crystalline AgTi on amorphous HfO2 / r²SCAN (remark: a learned potential made the glass) / Φ<sub>m</sub> of the separated electrode 3.813 eV / rigid work of separation 2.824 J/m²
Fm-3m HfO<sub>2</sub> (111) (distorted by relaxation) deposited on I4<sub>1</sub>/amd Mo<sub>2</sub>N (001) / r2SCAN+rVV10 (remark: this method missed its lab check) / out-of-plane electronic dielectric constant of the film 4.87